Simulation summary

With rSCAN, we obtain for Ga7AlSb8 (space group P-4m2) (remark: doubtful: it includes the strain energy of another functional's geometry) an enthalpy of formation of -0.24 eV atom⁻¹.
With PET-OMat-S (machine-learned potential), we obtain for Mn5FeSn2 (space group Amm2) (-1% uniaxial strain along [010]) a strain energy of 0.941 meV atom⁻¹ and an axial stress under uniaxial loading (tensile positive) of -2.237 GPa.
With DFT-PBEsol, we obtain for ordered CuIn0.5Al0.5O2 (space group P-3m1) a lattice parameter a of 3.064 angstrom, a length of lattice vector c of 11.52 angstrom, a ρ of 5.903 g/cm3, an average nearest-neighbour interatomic distance of 1.892 angstrom, a minimum first-shell coordination distance d_min of Cu of 1.834 angstrom and a longest Cu–neighbour distance in the first coordination sphere of 1.842 angstrom.
Calculations on TaWSi4 (space group C2/m) with DFT-PBE yield a minimum first-shell coordination distance d_min of Si of 2.638 angstrom and a longest Si–neighbour distance in the first coordination sphere of 2.699 angstrom.
Calculations on HfTi2TaSi8 (space group Pm) (pressure: 2 GPa) with DFT (r2SCAN) yield a computed bandgap of 0.00 eV.
With DFT-PBEsol, we obtain for hafnium silicate (space group Cmmm) (pressure: 3 GPa) a static relative permittivity of 20.9. Experimentally, HfSiO4 (amorphous) at ambient pressure has a static permittivity of 11.
Calculations on NbSiC2 (space group P3m1) with PET-OMat-S (machine-learned potential) yield an average volume per atom of 12.4 Å^3/atom.
Calculations on ordered Sc0.5Ga0.5N (space group P4/mmm) with DFT-PBEsol yield a ΔE vs. Fd-3m order of 53.15 meV atom⁻¹.